DFT results

## orthorhombic PdAgGa4 in #70
r2SCAN meta-GGA results
formation energy: -0.17 eV per atom

## hexagonal CaPtBi in #186
r2SCAN meta-GGA results
formation energy: -0.81 eV per atom